formula  space group  case  theory  remark  axial hyperfine parameter b of ⁹¹Zr (defined by A∥ = a + 2b) [MHz]
monoclinic zirconium dioxide  -  F_{O}–Cl_{O} center, charge +1, spin 1/2, on the O site with 3 Zr at a mean 2.09 Å and the O site with 3 Zr at a mean 2.09 Å, about C1 symmetry, nucleus: Zr with 7 O at 2.05 to 2.28 Å, 3.18 Å from the atom with the most spin  DD-PBE0 on HSE06 geometries  hardly checked against measurements for such a metal; the orbital term is left out, and may be large; the isotropic part lacks core polarization  -4.09
HfZrO4  Pc  Si on Hf's site next to W on Hf's site, polar orthorhombic phase, Hf and Zr in alternate (001) planes, charge -1, spin 3/2, about C1 symmetry, nucleus: Zr with 7 O at 2.06 to 2.30 Å, 3.34 Å from the atom with the most spin  PBEsol on HSE06 geometries  hardly checked against measurements for such a metal; the isotropic part lacks core polarization  0.21